{"formula": "Ti3MoAl8", "sg": "Imm2", "xc": "DFT (PBE)", "remark": "doubtful: it includes the strain energy of another functional's geometry", "ΔH_f [eV atom⁻¹]": -0.36}
{"formula": "TiVGeSi3", "sg": "C2", "xc": "AM05", "remark": "doubtful: it includes the strain energy of another functional's geometry", "ΔH_f [eV atom⁻¹]": -0.58}
{"formula": "ordered Pb3Sn2Se0.5S1.5Te3", "sg": "C2", "xc": "DFT-LDA", "ΔH_f [eV atom⁻¹]": -0.37}
{"formula": "ordered TiPtSi0.25Ge0.75", "sg": "P-43m", "xc": "MACE-MPA-0 (machine-learned potential)", "ΔH_f [eV atom⁻¹]": -0.89}
{"formula": "ordered NaMgSb0.5P0.5", "sg": "Cm", "xc": "BLYP", "remark": "doubtful: it includes the strain energy of another functional's geometry", "ΔH_f [eV atom⁻¹]": -0.57}
{"formula": "corundum-type Ga2O3", "xc": "DFT (PBE)", "remark": "doubtful: it includes the strain energy of another functional's geometry", "ΔH_f [eV atom⁻¹]": -1.78, "lab value": "Ga2O3 (β, monoclinic, C2/m): formation enthalpy = -1089.1 kJ/mol"}
{"formula": "ZrSnS4", "sg": "P2/m", "case": "free-standing 2D crystal, number of layers: 1", "xc": "PET-OMat-S+D3(BJ) (machine-learned potential)", "ΔH_f [eV atom⁻¹]": -0.96}
{"formula": "LaCoAl4", "sg": "Pmma", "xc": "PET-OMat-S (machine-learned potential)", "ΔH_f [eV atom⁻¹]": -0.52}
{"formula": "InGa3AlBP6", "sg": "P1", "xc": "r2SCAN meta-GGA", "ΔH_f [eV atom⁻¹]": -0.43}
{"formula": "MgCdZn2Si2O8", "sg": "C2/m", "xc": "MACE-MPA-0 (machine-learned potential)", "ΔH_f [eV atom⁻¹]": -2.19}
{"formula": "RuPd4AlI2", "sg": "I4/mmm", "case": "free-standing 2D crystal, number of layers: 1", "xc": "PBE+D3(BJ)", "ΔH_f [eV atom⁻¹]": -0.30}
{"formula": "Sb4SSeTe4", "sg": "Cm", "xc": "PET-MAD-S 1.6+D3(BJ) (machine-learned potential)", "ΔH_f [eV atom⁻¹]": -0.18}
{"formula": "InAl2N3", "sg": "Cm", "xc": "DFT (PBEsol)", "ΔH_f [eV atom⁻¹]": -0.94}
{"formula": "ordered PbSi1.5Ge2.5", "sg": "Imm2", "xc": "PET-OMAD-S (machine-learned potential)", "ΔH_f [eV atom⁻¹]": 0.16}
{"formula": "ordered Ta0.5Nb0.5Te4", "sg": "P422", "xc": "PET-MAD-S 1.6 (machine-learned potential)", "ΔH_f [eV atom⁻¹]": -0.33}
{"formula": "In3Ga3Se5Te", "sg": "Cm", "case": "free-standing 2D crystal, number of layers: 1", "xc": "MACE-MPA-0+D3(BJ) (machine-learned potential)", "ΔH_f [eV atom⁻¹]": -0.44}